DFT results

Formula & Space group & Case & Functional & Remark & Result \\
\hline
initially bare NiAl(110), after adsorbing 17.3 Br per nm² & - & 0.92 nm² cell & r2SCAN+rVV10 & a rebuilt layer, which a real surface needn't reach; from a provisional projection & Br-Al ICOHP (avg.), added Br attached to 1 Al -6.68 eV; mean bromine–aluminum bond order (ICOBI) for added bromine bound to 1 Al 0.94 \\
clean m-ZrO$_2$ ($\bar{1}$11) surface & - & etch step PF3(g) → F (on 1 Zr) + PF2 (on 1 O and 2 Zr) (PF3 breaking its P-F bond), 1.33 nm² cell & r2SCAN+rVV10 & not checked against measurements; the path starts from an adduct; the saddle covers only a later part of the step; the saddle covers only part of the step & E$_a$ (reverse) 0.08 eV \\
4H-SiC(0001), with one OH on each top Si atom & - & F atom (bonded to Si of the surface; accepting an H bond from O) of reacted F2 (split into F (on Si) and HF (with H from the slab, with no bond to the surface)), coverage 1.02 per nm² & HSE06 ΔSCF on r2SCAN+rVV10 geometries & an idealized termination; other products may be lower & F 1s BE (vs. E$_{vac}$ of the adsorbate-free surface, one-point calibration to experiment) 690.78 eV \\
wurtzite BeO & No. 186 & oxygen-site vacancy, charge -2, atom: Be with 3 O at 1.72 to 2.24 Å and 3 Be at 2.03 to 2.23 Å, 1.2 Å from the defect & r2SCAN ΔSCF & such values missed their lab check, which had only other elements & change in beryllium 1s binding energy from its perfect-crystal value -2.98 eV; initial-state Be 1s binding-energy shift with respect to the pristine crystal -1.57 eV; final-state relaxation contribution to the Be 1s BE shift from the perfect-lattice value -1.41 eV \\
the Zr vacancy on Al-terminated D023 Al3Zr(112) & - & ideal cut, lowest-energy termination & PBEsol & not checked against measurements & effective energy of formation at 300 °C with respect to the bulk stoichiometric crystal 1.17 eV \\
CCCCHO(ads) → CCCCO(ads) + H(ads) on the Mo(110) surface & - & - & harmonic transition-state theory on optB88-vdW//rev-vdW-DF2 & the same calculation in rev-vdW-DF2 missed its lab check on barriers & log10 of the forward rate constant in s⁻¹ at 200 °C 1.2; log10 of the forward rate constant in s⁻¹ at 300 °C 3.4; log10 of the forward rate constant in s⁻¹ at 400 °C 4.9; log10 of the reverse rate coefficient in s⁻¹ per surface site at 300 °C, for unit coverages of the reacting species 5.1 \\
amorphous SiO$_2$ with 4.1 OH groups/nm² & - & C atom (in C4H10OSi; bonded to 3 H and O) of the adsorbed product of the step O-H* + O-Si(nPr)(OMe)2* → (O)2Si(nPr)(OMe)* + MeOH (earlier: Si(nPr)(OMe)3 binds at O-H and loses OMe as MeOH), coverage 0.69 per nm² & PBEsol ΔSCF on r2SCAN+rVV10 geometries & not checked against measurements; one small patch, and a learned potential made the glass; the surface is metastable, as it has a lower form; the product may have lower forms & core-level C 1s binding-energy shift (relative to C bonded to 3 H and O in gaseous Si(nPr)(OMe)3) 0.15 eV \\
reaction (Cp)* → cyclo[CCHCHCHCH]* + H* on Ni/Si-terminated NiSi(010) (axes b < a < c) & - & - & harmonic transition-state theory on RPBE//rev-vdW-DF2 & a much lower path may exist & log10 of the forward rate constant in s⁻¹ at 200 °C 0.9; log10 of the forward rate constant in s⁻¹ at 300 °C 3.3; log10 of the forward rate constant in s⁻¹ at 400 °C 5.0; log10 of the reverse rate coefficient in s⁻¹ per surface site at 300 °C, for unit coverages of the reacting species 4.0 \\
gaseous tris(acetylacetonato)indium (In(acac)3) & - & C atom (bonded to 3 H and C; one of 6 alike), isolated molecule & HSE06 ΔSCF on r2SCAN+rVV10 geometries & its lab check passed, but lacked some of these elements & C 1s binding energy (referenced to the vacuum level, calibrated to one measured line) 290.49 eV; C 1s binding energy shift relative to C bonded to 4 H in gas-phase CH$_4$ -0.35 eV \\
amorphous Al$_2$O$_3$ with 7.2 OH/nm² & - & MoO2Cl2 adsorbed on a full inhibitor layer of hexamethyldisilazane (bound by SiMe3(NHSiMe3) + H* → SiC3H9* + SiC3H11N; 2.7 per nm²), 1.11 nm² cell & HSE06-D3(BJ)//r2SCAN+rVV10 & not checked against measurements; one patch of a glass that a learned potential made; the slab has a lower form & molecular ΔE$_{ads}$ (negative for binding) -0.69 eV \\
In3S4 & Fd-3m & r2SCAN structure & PBEsol + Boltzmann transport with a constant relaxation time & the same calculation in r2SCAN missed its lab check on Hall coefficients for a constant mean free path & low-field Hall coefficient R$_0$ at T = 295 K -7.92 ×10⁻¹⁰ m³/C \\
the gas-phase reaction RuI → Ru + I & - & - & PBE0-D3(BJ) & spin-orbit coupling is treated only roughly & d$_{reactant}$(Ru-I), leaving ligand 2.565 Å; total bond order to the leaving ligand (Wiberg-Mayer analysis) 0.93; reciprocal of the compliance constant of the bond that breaks 153 N/m; net Bader charge on the leaving group in the reactant -0.42 e; electronic dissociation energy to frozen fragments 279 kJ mol⁻¹ \\